Calculated properties

Ag2AuSn [P4/mmm], neutral Sn-on-Au antisite, 32-atom cell, from the pure elements by r²SCAN => formation enthalpy 0.8 eV
intermetallic CaMg6Zn6 [P6/mmm], neutral vacancy on the Mg sublattice (VMg) (12-fold site), relative to the pure elements, supercell of 39 atoms by HSE06 (remark: doubtful: it includes the strain energy of another functional's geometry) => formation enthalpy 0.5 eV